Calculated properties

Formula & Symmetry & System & Method & Remark & Result \\
\hline
Mg2Hf2Pt3 & R-3m & (10-11) surface, 7.8 Å film & GGA-PBEsol & - & DOS within ~0.2 eV of E$_{F}$ 0.470 states/eV per atom \\
LiUN$_{2}$ & I4$_{1}$/amd & (001)-oriented surface, 11.0 Å thick film & PBEsol+SOC & doubtful & DOS within ~0.2 eV of E$_{F}$ 1.249 states/eV per atom; largest single-site spin moment (m$_{max}$) 0.674 Bohr magnetons; magnitude of the largest atomic orbital magnetic moment 0.684 Bohr magnetons \\
HfZrO & P3m1 & (11-20)-oriented surface, 4.8 Å thick film & WC & - & DOS within ~0.2 eV of E$_{F}$ 0.760 states/eV per atom \\
PdCu4Zn5 & P4/mmm & (110) surface, 4.2 Å film & HSE & doubtful & DOS within ~0.2 eV of E$_{F}$ 0.305 states/eV per atom \\
Sc2Cu2Bi & P4/mbm & (101) surface, 10.0 Å film & LDA & - & DOS within ~0.2 eV of E$_{F}$ 0.690 states/eV per atom \\
TiMoAl$_{4}$ & - & (001)-oriented slab, ~12 Å thick ({001} of the parent tetragonal lattice), outermost Ti replaced by Nb & GGA-PBEsol & - & DOS within ~0.2 eV of E$_{F}$ 0.715 states/eV per atom \\
SrAuZn$_{3}$ & I4mm & (100)-oriented surface, 6.4 Å thick film & HSE & doubtful & DOS within ~0.2 eV of E$_{F}$ 0.424 states/eV per atom \\
TaWMo2C4 & P3m1 & (11-20) surface, 5.8 Å film & vdW-DF3-opt2 & - & DOS within ~0.2 eV of E$_{F}$ 0.594 states/eV per atom \\
Ca$_{3}$IrSn$_{3}$ & C2/m & (110)-oriented surface, 8.4 Å thick film & HSE & - & DOS within ~0.2 eV of E$_{F}$ 0.296 states/eV per atom \\
Au$_{4}$Ag$_{3}$Sn$_{2}$ & C2/m & - & LDA & - & DOS within ~0.2 eV of E$_{F}$ 0.252 states/eV per atom \\
Ta3In & P4/mmm & (110) surface, 7.2 Å film & HSE & - & DOS within ~0.2 eV of E$_{F}$ 0.631 states/eV per atom \\
Sc$_{3}$S$_{2}$ & R-3c & (0001)-oriented surface, 5.8 Å thick film & HSE & - & DOS within ~0.2 eV of E$_{F}$ 0.510 states/eV per atom \\